A neutral C monovacancy in Si5C (Imm2, no. 44) (supercell size: 30 atoms, chemical potential limit: Si-rich) was studied in PBEsol, where its defect formation energy equals 1.66 eV.
Within PBE+D3(BJ), TaWS4 (Cm, no. 8) is found to have a volume of 17.9 Å³/atom.
A 2D sheet of Sb2S3 (antimony trisulfide) (C2/m, no. 12) (thickness 1 layer) was studied in PBE+D3(BJ), where its cleavage energy equals 0.31 J/m2.
Within PBE, TaWN2(11-20) surface (P-6m2, no. 187) (slab thickness = 4.3 Å) (remark: doubtful: it includes the strain energy of another functional's geometry) is found to have a surface energy of 2.64 J/m2.
Within PBEsol, zinc blende mercury selenide(110) surface (F-43m, no. 216) (slab thickness = 15.5 Å) is found to have an electron affinity of 5.23 eV.
Within AM05, the (100) surface of WP2 (C2/m) (3.7 Å film) is found to have a work function of 4.62 eV.
Within AM05, the (001) surface of CoNiSi2 (P21) (8.8 Å film) is found to have a density of states within about 0.2 eV of the Fermi level of 0.488 states/eV per atom.
Experimentally, Co (phase not stated) has a mean surface energy of 1.95 J/m² (at melting point). Within PBEsol, dhcp cobalt(0001) surface (slab thickness = 13.9 Å) is found to have a surface energy of 2.46 J/m2.
A substitutional Br impurity at the Te site (6-fold site) in a sheet of Sb2Te3 (antimony telluride) (with 4.76% bromine) was studied in PW91, where its calculated widest gap near the Fermi level equals 0.579 eV and its calculated gap between filled and empty levels equals 0.000 eV.
Within r2SCAN, a neutral C monovacancy in HfWCN (P3m1, no. 156) (supercell size: 36 atoms) is found to have a mean outward shift of the defect site's first shell of neighbours of 0.029 Å and a largest shift of a host atom of 0.039 Å.
Within HSE06, a sheet of Sn2PbGe3Se6 (remark: doubtful) is found to have an electron affinity of 3.51 eV.
Within HSEsol, Sb substituting for Se (site 2 of 2) in a sheet of Al6Te2SSe3 (1 in 9) is found to have a calculated widest gap near the Fermi level of 1.282 eV, a calculated gap between filled and empty levels of 1.045 eV, a net spin moment of the cell of 1 μB and a largest spin moment on one atom of 0.293 μB.